Calculated properties

DFT-HSE06 run on HoOF [Pnma] (remark: 4f levels left out) finished: calculated electronic band gap = 7.24 eV
r²SCAN+rVV10 run on ordered ScSiTe1.5SeS0.5 [P1] finished: calculated electronic band gap = 1.21 eV
DFT-r2SCAN run on SiB6 [R-3m] finished: calculated electronic band gap = 0.00 eV [expt.: SiB6 (Pnnm): band gap = 0.5 eV (approximate)]
DFT-HSE06 run on CsSeH [P2_1/m] finished: calculated electronic band gap = 3.66 eV